Calculated properties

Task: estimate the r2SCAN result for GaSc3P4 (space group Pm, monoclinic).
Answer: theoretical density 3.050 g/cc, average nearest-neighbor distance ⟨d_NN⟩ 2.476 angstrom, a 5.406 angstrom, b lattice parameter 4.268 angstrom, unit cell dimension c 7.752 angstrom and conventional unit cell angle β 90.17 degrees